{"compound": "CaPbHfZrO6", "space_group": "Cm", "method": "hybrid DFT (HSE06)", "average nearest-neighbor distance around Hf (CN = 6) [Å]": 2.086, "average nearest-neighbor distance around Zr (CN = 6) [Å]": 2.095}